Computed values

hcp osmium, substitutional Pt (Pt(Os)), 1 in 36 by DFT (PBE) → electronic density of states near the Fermi level (within about 0.4 eV) 0.607 states/eV per atom
titanium monoaluminide [No. 47] by DFT-LDA → electronic density of states near the Fermi level (within about 0.4 eV) 0.983 states/eV per atom
B₂NAs [No. 12] by GFN1-xTB (tight binding) → electronic density of states near the Fermi level (within about 0.4 eV) 0.129 states/eV per atom
CsGaRe2O6 [P4/mmm] by DFT (PBEsol) (remark: doubtful) → electronic density of states near the Fermi level (within about 0.4 eV) 0.509 states/eV per atom, spin polarisation of the electronic states near the Fermi level -5.64 %, largest atomic spin magnetic moment 0.110 Bohr magnetons
Zr₂HfN₃ [No. 164] by DFT-LDA → electronic density of states near the Fermi level (within about 0.4 eV) 0.318 states/eV per atom
SnGeSi [P3m1], neutral O interstitial, 24-atom cell by DFT (PBEsol) (remark: doubtful) → electronic density of states near the Fermi level (within about 0.4 eV) 0.072 states/eV per atom
Ga₃AsSb₂ [No. 156] by r²SCAN+rVV10 (remark: doubtful) → electronic density of states near the Fermi level (within about 0.4 eV) 0.039 states/eV per atom
Ga₃NAs₂ [No. 156], Se incorporated on the As sublattice (Se(As)) (site 1 of 2), 1 in 8 by DFT (PBE) → electronic density of states near the Fermi level (within about 0.4 eV) 0.089 states/eV per atom